Simulation summary

HSE06 gives a N_O center in ordered Hf0.5Zr0.5O2 in P21, #4 (ordered alloy, 2a site coordinated by 2 Zr, 1 Hf and 1 O at an average distance of 2.21 Å, chemical potentials set to those of the pure elements) (remark: an unsure finite-size correction; not checked against measurements) an energy of formation for net charge +5 with the electron chemical potential at the VBM of -1.11 eV.
r2SCAN with HSE06 band edges gives a Se_O center in baddeleyite (zirconia) (at the 4e position with 3 Zr and 1 O nearest neighbours, average bond length 2.21 Å, under the growth conditions giving the lowest formation energy, Δμ(Se) = -1.51 eV, Δμ(O) = -4.76 eV vs. the elemental references) (remark: an unsure finite-size correction; not checked against measurements) an energy of formation for net charge +6 with the electron chemical potential at the VBM of -6.47 eV, an energy of formation for net charge +5 with the electron chemical potential at the VBM of -5.29 eV and an energy of formation for net charge +4 with the electron chemical potential at the VBM of -4.75 eV.
r2SCAN with HSE06 band edges predicts that a Li_Si center in 4H-silicon carbide in P63mc, #186 (at the 2a Wyckoff position, CN = 4 (C), d_avg = 1.88 Å, growth conditions most favourable for incorporation, Δμ(Li) = -0.17 eV, Δμ(Si) = -0.58 eV, zero = pure element) (remark: not checked against measurements) has an energy of formation for net charge 0 with the electron chemical potential at the VBM of 5.07 eV, an energy of formation for net charge -1 with the electron chemical potential at the VBM of 6.36 eV, an energy of formation for net charge -2 with the electron chemical potential at the VBM of 8.10 eV and a ΔHf (EF = E_VBM + Eg/2) of 4.79 eV.